{"formula": "copper dialuminide (CuAl2)", "sg": "I4/mcm, tetragonal", "case": "P_i diffusion, P at the maximum of the energy profile for [001] diffusion, with 5 Al and 4 Cu as neighbors", "xc": "r2SCAN", "ħω of P (softer of two modes perpendicular to the path, fixed host) [meV]": 36, "higher P vibrational frequency ħω normal to the jump path in a rigid host lattice [meV]": 42}
{"formula": "nickel monosilicide (NiSi)", "sg": "Pnma, orthorhombic", "case": "P_i diffusion, at rest P takes a site of Ni and pushes that atom out, at the highest saddle for diffusion in three dimensions, P next to 4 Si and 5 Ni, host Si displaced off the lattice sites", "xc": "r2SCAN", "ħω of P (softer of two modes perpendicular to the path, fixed host) [meV]": 44, "higher P vibrational frequency ħω normal to the jump path in a rigid host lattice [meV]": 49}